* K2SrPbF8 [P2/m, monoclinic]: DFT-r2SCAN electron density of states mass 1.5 m_e, effective density of conduction states at 300 K 4.6e+19 per cm³, hole mass 5.5 m_e, hole density of states mass 12 m_e, effective density of valence states at 300 K 1e+21 per cm³, distance to the next valence band 0.14 eV
* Mg3AsN [P4/mbm]: DFT-r2SCAN electron density of states mass 0.64 m_e, effective density of conduction states at 300 K 1.3e+19 per cm³, distance to the next conduction band 0.00 eV, hole mass 0.56 m_e, hole density of states mass 0.97 m_e, effective density of valence states at 300 K 2.4e+19 per cm³
* K2PbZn2S4 [C2/m, monoclinic]: r²SCAN+rVV10 electron density of states mass 0.85 m_e, effective density of conduction states at 300 K 2e+19 per cm³, distance to the next conduction band 0.58 eV, hole mass 1.1 m_e, hole density of states mass 2.6 m_e, effective density of valence states at 300 K 1.1e+20 per cm³
* BaCeAg2Cl8 [P-1, triclinic]: r²SCAN+rVV10 electron density of states mass 20 m_e, effective density of conduction states at 300 K 2.2e+21 per cm³, distance to the next conduction band 0.01 eV, hole mass 3.2 m_e, hole density of states mass 5.9 m_e, effective density of valence states at 300 K 3.6e+20 per cm³
* PbTc(PO4)2 [C2/m, monoclinic]: DFT-r2SCAN electron density of states mass 5.1 m_e, effective density of conduction states at 300 K 2.8e+20 per cm³, distance to the next conduction band of its spin 0.22 eV, hole mass 5.2 m_e, hole density of states mass 6.8 m_e, effective density of valence states at 300 K 4.5e+20 per cm³
* C15H11NO4S [P-1]: r²SCAN+rVV10 electron density of states mass 5.6 m_e, effective density of conduction states at 300 K 3.3e+20 per cm³, distance to the next conduction band 0.10 eV, hole mass 9.8 m_e, hole density of states mass 11 m_e, effective density of valence states at 300 K 8.9e+20 per cm³
* BaZn2Sn2O7 [I4/mmm]: DFT-r2SCAN electron density of states mass 0.26 m_e, effective density of conduction states at 300 K 3.4e+18 per cm³, distance to the next conduction band 2.42 eV, hole mass 1.7 m_e, hole density of states mass 4.6 m_e, effective density of valence states at 300 K 2.5e+20 per cm³
* SrP2O6 [C2/c, monoclinic]: DFT-r2SCAN electron density of states mass 0.51 m_e, effective density of conduction states at 300 K 9.2e+18 per cm³, distance to the next conduction band 1.64 eV, hole mass 6.6 m_e, hole density of states mass 6.5 m_e, effective density of valence states at 300 K 4.2e+20 per cm³
* CsEr2Cu3Se5 [Cmcm, orthorhombic]: DFT-r2SCAN electron density of states mass 0.81 m_e, effective density of conduction states at 300 K 1.8e+19 per cm³, distance to the next conduction band 0.00 eV, hole mass 1.1 m_e, hole density of states mass 1.3 m_e, effective density of valence states at 300 K 3.9e+19 per cm³
* BaCo(AsO4)2 [R-3]: r²SCAN+U electron density of states mass 9.2 m_e, effective density of conduction states at 300 K 7e+20 per cm³, distance to the next conduction band of its spin 0.24 eV, hole mass 13 m_e, hole density of states mass 16 m_e, effective density of valence states at 300 K 1.6e+21 per cm³
* K5PaSe5 [C2/m, monoclinic]: r²SCAN+rVV10 electron density of states mass 26 m_e, effective density of conduction states at 300 K 3.4e+21 per cm³, distance to the next conduction band 0.04 eV, hole mass 5.3 m_e, hole density of states mass 10 m_e, effective density of valence states at 300 K 8.4e+20 per cm³
* Co2NpBr8 [C2/m, monoclinic]: r²SCAN+U+rVV10 electron density of states mass 9.6 m_e, effective density of conduction states at 300 K 7.4e+20 per cm³, distance to the next conduction band of its spin 0.00 eV, distance to the conduction bottom of the other spin 0.62 eV, hole mass 2.4 m_e, hole density of states mass 3.7 m_e
* CaY2IrO6 [P2_1/c, monoclinic]: DFT-r2SCAN electron density of states mass 17 m_e, effective density of conduction states at 300 K 1.7e+21 per cm³, distance to the next conduction band of its spin 0.00 eV, hole mass 3.5 m_e, hole density of states mass 2.9 m_e, effective density of valence states at 300 K 1.3e+20 per cm³
* RbInSnAs2 [C2/m, monoclinic]: r²SCAN+rVV10 electron density of states mass 0.88 m_e, effective density of conduction states at 300 K 2.1e+19 per cm³, distance to the next conduction band 0.73 eV, hole mass 0.22 m_e, hole density of states mass 0.96 m_e, effective density of valence states at 300 K 2.3e+19 per cm³
* Li3CeSc2Te6 [C2/m, monoclinic]: r²SCAN+rVV10 electron density of states mass 1.2 m_e, effective density of conduction states at 300 K 3.5e+19 per cm³, distance to the next conduction band of its spin 0.00 eV, hole density of states mass 23 m_e, effective density of valence states at 300 K 2.8e+21 per cm³, distance to the next valence band of its spin 0.59 eV
* orthorhombic Cu2ZnSiSe4: DFT-r2SCAN electron density of states mass 0.15 m_e, effective density of conduction states at 300 K 1.4e+18 per cm³, distance to the next conduction band 0.51 eV, hole mass 0.73 m_e, hole density of states mass 1.0 m_e, effective density of valence states at 300 K 2.6e+19 per cm³
* Be2ICl3 [Cm, monoclinic]: r²SCAN+rVV10 electron density of states mass 0.70 m_e, effective density of conduction states at 300 K 1.5e+19 per cm³, distance to the next conduction band 0.22 eV, hole mass 9.3 m_e, hole density of states mass 16 m_e, effective density of valence states at 300 K 1.6e+21 per cm³
* RbLaSnS4 [P2_1/m, monoclinic]: r²SCAN+rVV10 electron density of states mass 1.2 m_e, effective density of conduction states at 300 K 3.3e+19 per cm³, distance to the next conduction band 0.30 eV, hole mass 0.85 m_e, hole density of states mass 1.9 m_e, effective density of valence states at 300 K 6.7e+19 per cm³
* NiAsO2 [P1, triclinic]: r²SCAN+U electron density of states mass 4.8 m_e, effective density of conduction states at 300 K 2.6e+20 per cm³, distance to the next conduction band of its spin 0.66 eV, hole mass 3.1 m_e, hole density of states mass 6.1 m_e, effective density of valence states at 300 K 3.8e+20 per cm³
* RaTcF6 [R-3m, rhombohedral]: DFT-r2SCAN electron density of states mass 21 m_e, effective density of conduction states at 300 K 2.5e+21 per cm³, distance to the next conduction band of its spin 0.00 eV, hole mass 16 m_e, hole density of states mass 19 m_e, effective density of valence states at 300 K 2.1e+21 per cm³
* C3H5NO2SZn [P2_12_12_1, orthorhombic]: r²SCAN+rVV10 electron density of states mass 3.2 m_e, effective density of conduction states at 300 K 1.4e+20 per cm³, distance to the next conduction band 0.00 eV, hole mass 2.4 m_e, hole density of states mass 2.3 m_e, effective density of valence states at 300 K 8.5e+19 per cm³
* K7SrGd2B15O30 [R32, rhombohedral]: DFT-r2SCAN electron density of states mass 0.58 m_e, effective density of conduction states at 300 K 1.1e+19 per cm³, distance to the next conduction band of its spin 0.47 eV, distance to the conduction bottom of the other spin 0.01 eV, hole mass 3.6 m_e, hole density of states mass 6.8 m_e
* C8H10N8O2 [P2_1/c, monoclinic]: r²SCAN+rVV10 electron density of states mass 7.4 m_e, effective density of conduction states at 300 K 5.1e+20 per cm³, distance to the next conduction band 0.00 eV, hole mass 3.9 m_e, hole density of states mass 3.4 m_e, effective density of valence states at 300 K 1.5e+20 per cm³
* Li4NiSi2O7 [P1]: r²SCAN+U electron density of states mass 17 m_e, effective density of conduction states at 300 K 1.7e+21 per cm³, distance to the next conduction band of its spin 0.38 eV, hole mass 15 m_e, hole density of states mass 16 m_e, effective density of valence states at 300 K 1.6e+21 per cm³
* C6H4ClN3O4 [P2_1, monoclinic]: r²SCAN+rVV10 electron density of states mass 12 m_e, effective density of conduction states at 300 K 1.1e+21 per cm³, distance to the next conduction band 0.00 eV, hole mass 5.2 m_e, hole density of states mass 9.2 m_e, effective density of valence states at 300 K 7e+20 per cm³
* Ba2Ge2Te5 [Pna2_1, orthorhombic]: r²SCAN+rVV10 electron density of states mass 0.88 m_e, effective density of conduction states at 300 K 2.1e+19 per cm³, distance to the next conduction band 0.00 eV, hole mass 1.3 m_e, hole density of states mass 1.8 m_e, effective density of valence states at 300 K 6.3e+19 per cm³
* Tm2SiI2 [R-3m, rhombohedral]: r²SCAN+rVV10 electron density of states mass 1.6 m_e, effective density of conduction states at 300 K 5.2e+19 per cm³, distance to the next conduction band 2.61 eV, hole mass 0.81 m_e, hole density of states mass 1.8 m_e, effective density of valence states at 300 K 6e+19 per cm³
* RbRuCl6 [R-3m, rhombohedral]: r²SCAN+rVV10 electron density of states mass 13 m_e, effective density of conduction states at 300 K 1.2e+21 per cm³, distance to the next conduction band of its spin 0.04 eV, hole mass 1.8 m_e, hole density of states mass 1.9 m_e, effective density of valence states at 300 K 6.5e+19 per cm³
* ZnGa2S4 [P-42m, tetragonal]: DFT-r2SCAN electron density of states mass 0.24 m_e, effective density of conduction states at 300 K 2.9e+18 per cm³, distance to the next conduction band 0.61 eV, hole mass 0.88 m_e, hole density of states mass 3.5 m_e, effective density of valence states at 300 K 1.7e+20 per cm³
* SrAg(SO4)2 [P-1, triclinic]: DFT-r2SCAN electron density of states mass 14 m_e, effective density of conduction states at 300 K 1.3e+21 per cm³, distance to the next conduction band of its spin 4.62 eV, hole mass 7.3 m_e, hole density of states mass 7.5 m_e, effective density of valence states at 300 K 5.1e+20 per cm³
* Tl3MoO3F3 [R3]: DFT-r2SCAN electron density of states mass 8.4 m_e, effective density of conduction states at 300 K 6.1e+20 per cm³, distance to the next conduction band 0.06 eV, hole mass 3.1 m_e, hole density of states mass 3.4 m_e, effective density of valence states at 300 K 1.6e+20 per cm³
* NH4VO2(HPO4) [Pca2_1, orthorhombic]: r²SCAN+rVV10 electron density of states mass 14 m_e, effective density of conduction states at 300 K 1.3e+21 per cm³, distance to the next conduction band 0.00 eV, hole mass 5.5 m_e, hole density of states mass 6.2 m_e, effective density of valence states at 300 K 3.9e+20 per cm³